* monoclinic zirconium oxide, Ta–Ge defect pair (Ta_Zr–Ge_Zr), charge 0, spin 1/2, about C1 symmetry, nucleus: Ta with 7 O at 1.96 to 2.25 Å, part of the defect, 3.89 Å from the atom with the most spin: r2SCAN on HSE06 geometries (remark: transition-metal guests' couplings missed their lab check; this charge is never the stable one; the isotropic part lacks core polarization; in a test radical the isotropic part was over 25% off the all-electron value) ¹⁸¹Ta anisotropic hyperfine parameter b (A∥ = a + 2b) 0.75 MHz